Simulation summary

mBJ predicts that MgGe3O4 (I4mm) (remark: doubtful) has a m_h* (harmonic average over directions) of 2.721 m0.
DFT-PBEsol gives Hf2N2Se (Immm) a m_h* (harmonic average over directions) of 0.279 m0, a Hill-averaged shear modulus G_H of 63.26 GPa, a modulus of elasticity (Hill average) of 164.5 GPa, a Poisson's ratio ν_H in the Hill approximation of 0.300 and a polycrystalline longitudinal elastic wave velocity v_l of 4.956 km/s.
AM05 predicts that BiSbO4 (Cmc21) has a m_h* (harmonic average over directions) of 1.741 m0.
DFT-r2SCAN gives Zn2Cu4Si2SeS7 (Pm) (remark: doubtful) a m_h* (harmonic average over directions) of 0.756 m0.
DFT-r2SCAN gives TaRbSe2 (P-6m2) a m_h* (harmonic average over directions) of 0.568 m0.
DFT (LDA) predicts that AuAgCs3Cl2Br3 (I4mm) has a m_h* (harmonic average over directions) of 1.948 m0.
MN15-L predicts that VAgBeO4 (I-4) (remark: doubtful) has a m_h* (harmonic average over directions) of 2.845 m0.
MS1 predicts that Na2PbBr4 (Cmmm) (remark: doubtful) has a m_h* (harmonic average over directions) of 1.497 m0.
DFT (LDA) predicts that Sn2ClF5 (I4mm) has a m_h* (harmonic average over directions) of 0.916 m0.
revTPSS gives ThLi2GeSe3S (Pm) a m_h* (harmonic average over directions) of 0.492 m0.
DFT-r2SCAN predicts that ordered In0.8Al0.2As (Imm2) has a m_h* (harmonic average over directions) of 0.091 m0.
DFT-r2SCAN predicts that AlGa4BAs6 (P3m1) (remark: doubtful: the gap is so narrow that the bands may be inverted) has a m_h* (harmonic average over directions) of 0.132 m0.
DFT-PBEsol gives Cs2SeN2 (R-3m) a m_h* (harmonic average over directions) of 1.434 m0, a Hill-averaged shear modulus G_H of 9.03 GPa, a modulus of elasticity (Hill average) of 22.60 GPa, a C11 of 26.29 GPa and a C12 of 10.55 GPa.
AK13 gives Ca3Zn3S5Se (P3m1) a m_h* (harmonic average over directions) of 0.608 m0.
DFT-r2SCAN predicts that SnZn2S4 (I-4) has a m_h* (harmonic average over directions) of 0.479 m0.
DFT-r2SCAN gives Zn8S6SeTe (R3m) a m_h* (harmonic average over directions) of 0.323 m0.